{"compound": "tetragonal Ta3Ge", "space_group": "I-4, No. 82", "system": "cell and coordinates from the r²SCAN meta-GGA", "method": "HSE06 + Boltzmann transport with a constant relaxation time", "remark": "the same calculation in r2SCAN missed its lab check on Hall coefficients for a constant mean free path", "ordinary weak-field Hall coefficient at 295 K (negative if electron-like) (field along a) [×10⁻¹⁰ m³/C]": 11.8, "ordinary weak-field Hall coefficient at 295 K (negative if electron-like) (field along c) [×10⁻¹⁰ m³/C]": -1.10, "ordinary weak-field Hall coefficient at 295 K (negative if electron-like) (averaged over directions) [×10⁻¹⁰ m³/C]": 7.51}
{"compound": "gaseous Zn(O2CH)2", "system": "name: bis(formato)zinc", "method": "ωB97M-V//ωB97X-D3(BJ)", "change in the cation's energy on relaxing from the neutral's geometry (the cation is rearranged) [eV]": -0.92}
{"compound": "gaseous Mo(CO)4(NMe3)⁺", "system": "doublet, rearranged, cation of: tetracarbonyl(trimethylamine)molybdenum", "method": "ωB97X-D3(BJ)", "shortest Mo-C distance [Å]": 2.030, "Mo-N distance [Å]": 2.219}
{"compound": "additional H atom in a-Ti37Al27C36", "system": "no ZPVE, mean of per-cell values", "method": "r2SCAN", "remark": "not checked against measurements; for H in metallic glasses such barriers are mostly above the measured ones; a learned potential made the glass", "activation energy of permeation (per atom, from H2 gas) [eV]": 0.55, "activation energy of diffusion [eV]": 1.03}